Computed values

1. BH* dissociation to B* and H* on the Mo(110) surface: RPBE//rev-vdW-DF2 (remark: not checked against measurements) reaction energy for separately adsorbed reactants and products 0.01 eV
2. CH2C(O)O* → CH2* + CO2* on Ru(0001): rev-vdW-DF2 (remark: not checked against measurements) reaction energy for separately adsorbed reactants and products 0.28 eV
3. pristine Cu(111), reaction HfCp2Me2 → Hf(C5H5)Me2* + C5H5* (HfCp2Me2 = bis(cyclopentadienyl)dimethylhafnium), cell footprint 0.88 nm²: r2SCAN+rVV10 (remark: not checked against measurements) reaction energy with the products still adsorbed, referenced to the separated reactants -0.96 eV
4. CH3O* dissociation to HCHO* + H* at the (111) surface of platinum: rev-vdW-DF2 (remark: not checked against measurements) reaction energy for separately adsorbed reactants and products -0.39 eV
5. amorphous HfO2 with 6.7 OH per nm², reaction OH* + PhPO3H2 → C6H6O3P* + H2O (with further changes of bonds; PhPO3H2 = phenylphosphonic acid), 1.19 nm² cell: rev-vdW-DF2//r2SCAN+rVV10 (remark: not checked against measurements; one patch of a glass that a learned potential made; the gaseous product is hardly bound there) reaction energy with the products still adsorbed, referenced to the separated reactants -1.78 eV
6. hydroxylated monoclinic ZrO2 (-111) surface with a bridging OH density of 4.5 nm⁻², reaction O-H* + HfCl4 → O-HfCl3* + HCl at a full inhibitor layer of ethanol (bound by EtOH + OH* → C2H5O* + H2O; 4.5 per nm²), less one molecule per cell,, cell footprint 1.33 nm²: HSE06-D3(BJ)//r2SCAN+rVV10 (remark: not checked against measurements) net reaction energy with reactants and products at infinite separation -2.21 eV
7. OH-terminated amorphous Al2O3 (7.2 OH nm⁻²), reaction O-H* + MoO2Cl2 → O-MoO2Cl* + HCl at a full inhibitor layer of butylamine (bound by BuNH2 + OH* → C4H10N* + H2O; 3.6 per nm²), cell footprint 1.11 nm²: HSE06-D3(BJ)//r2SCAN+rVV10 (remark: not checked against measurements; one patch of a glass that a learned potential made; the separated products may be too high; the slab has a lower form) net reaction energy with reactants and products at infinite separation -0.53 eV
8. *AlFI2 → *AlI2 + *F on the Al/Rh-terminated RhAl(110) facet: optB88-vdW//rev-vdW-DF2 (remark: this method puts whole depositions too far uphill; a bond is so stretched that an adsorbate may be little more than its pieces; a pose with a barely broken bond is lower) reaction energy for separately adsorbed reactants and products 1.14 eV
9. CH2NH* → CHNH* + H* on Si-terminated TiSi(210) (b < c < a): rev-vdW-DF2 (remark: not checked against measurements) reaction energy for separately adsorbed reactants and products 0.13 eV
10. bare W(110), reaction MoOCl4 → MoOCl3* + Cl* at a full inhibitor layer of 3-hexyne (bound by hexyne → C6H9* + ½ H2; 3.4 per nm²), less one molecule per cell,, 1.48 nm² cell: optB88-vdW//r2SCAN+rVV10 (remark: not checked against measurements; its electronic state is in doubt) reaction energy with the products still adsorbed, referenced to the separated reactants -4.88 eV
11. otherwise hydrogen-covered silicon (001)-(2×1) surface with SB steps in the rebonded configuration, reaction BH2* + H* → BH* + H2(g) (elimination from an adsorbed fragment; the group's H leaves with the other site's H) at two neighbouring rebonded atoms at a step's foot (Si-BH2 and Si-H), cell cross-section 4.73 nm² parallel to the surface: rev-vdW-DF2//r2SCAN+rVV10 (remark: not checked against measurements; a state with two lone dangling bonds may have a lower, spin-polarized form; other bonds change too; the initial surface has a lower form; the path's product lies well above the lowest; the surface rearranged as it relaxed) reaction energy ΔEr to the isolated products 1.56 eV
12. NH2NH* → NH2* + NH* on Ir(211): optB88-vdW//rev-vdW-DF2 (remark: not checked against measurements) reaction energy for separately adsorbed reactants and products -1.82 eV
13. hydrogenated amorphous silicon carbonitride (SiCN:H) with 39% H (modelled as Si36N22C28H54), reaction Si-C + CH3OH → Si-OCH3 + H-C of one molecule with one Si-C bond, at one 1.92 Å bond picked for a low transition state, with the attacked Si bonded to 2 N and 2 C, and the leaving C to 1 H and 3 Si at angles of 93°, 102° and 146° to the bond: PBE0-D3(BJ) on r2SCAN+rVV10 geometries (remark: the same calculation in r2SCAN+rVV10 missed its lab check on reaction energies; the glass is a bond-switching model) ΔrE relative to the infinitely separated molecule and glass, negative if exoergic -1.08 eV
14. reaction HCOOH* → CHOH* + O* on Rh(211) precovered with 1.7 hfac per nm², 1.78 nm² cell, hfac: hexafluoroacetylacetonate: RPBE//rev-vdW-DF2 (remark: not checked against measurements; the search may have missed a lower arrangement of the layer) reaction energy for separately adsorbed reactants and products 0.14 eV
15. reaction Al(CH3)2(Cp)* → Al(CH3)(Cp)* + CH3* on Al-terminated Al3Ta(110): optB88-vdW//rev-vdW-DF2 (remark: this method puts whole depositions too far uphill) reaction energy for separately adsorbed reactants and products 0.22 eV
16. the reaction cyclo[CCHCHCHCH]* → CHCHCHCHC* on Si-terminated C54-TiSi2(111): r2SCAN+rVV10//rev-vdW-DF2 (remark: not checked against measurements; the surface itself rearranges) reaction energy for separately adsorbed reactants and products -0.05 eV